Computed values

PBEsol+U predicts that MgZnSe2 in R-3m (-3.6% biaxial strain in the (10-10) plane, other dimensions held) has a calculated minimum direct band gap of 0.783 eV.
DFT-HSE06 predicts that Sn5Ge4Si3 in P3m1 (remark: doubtful: it includes the strain energy of another functional's geometry) has a formation energy from the elements of 0.15 eV atom⁻¹.
PBEsol+D3 gives Al3As2Sb in P3m1 (+2% biaxial strain in the (0001) plane) an energy difference ΔE with respect to the unstrained lattice of 8.728 meV atom⁻¹ and a mean biaxial stress (tension positive) of 2.651 GPa.
DFT (LDA) gives Fe2GaC in C2/m (remark: not the ground state) an average DOS within approximately ±0.2 eV of the Fermi level of 0.872 states/eV per atom, a ⟨v_F⟩ of 1.577 10⁵ m/s, a DOS spin polarization near E_F of -38.64 % and a maximum local spin moment of 0.914 μ_B.